First-principles data

With r2SCAN, we obtain for Ag2B3AsS8 (P-4) a magnetization M of 0.00 μB/atom.
Calculations on Cs2SrCaCl6 (Fm-3m) with r2SCAN+rVV10 yield a magnetization M of 0.00 μB/atom.
Calculations on TiRhSi (Pnma) with r2SCAN yield a magnetization M of 0.00 μB/atom.
Calculations on VTcF₆ (R3̄, #148) with HSE06+D3 yield a magnetization M of 0.00 μB/atom.